DFT results

Compound, Symmetry, System, Theory, Remark, Result
Nb4V2Mo3 (10-10), No. 164, thickness t = 11.6 Å, HSE06, -, calculated energy gap 0.00 eV
Zr2NiPdBi2, No. 25, -, vdW-DF2, -, calculated energy gap 0.00 eV
SnGe2Si9, No. 8, "Bi dopant on a Sn site, 1 out of 4", HSE06, doubtful: it includes the strain energy of another functional's geometry, substitution energy E_sub 1.27 eV
MgLu2TiO6, No. 14, "neutral Li interstitial, 40-atom supercell, referenced to the pure elements", PBEsol, -, E_form 1.23 eV
WReS4, No. 8, -, r2SCAN, -, mean density of states in a window of roughly ±0.2 eV centred on EF 0.448 states/eV per atom
Hf6Zr2C3N5, No. 8, "neutral N monovacancy (site 1 of 5), 48 atoms per supercell", r2SCAN, -, mean density of states in a window of roughly ±0.4 eV centred on EF 0.245 states/eV per atom
gadolinium oxytelluride (Gd2O2Te), No. 139, -, PBEsol+SOC, -, net spin moment 2.78 μ_B/atom
Au3InSnBi, No. 146, -, PBEsol, -, mean density of states in a window of roughly ±0.4 eV centred on EF 0.417 states/eV per atom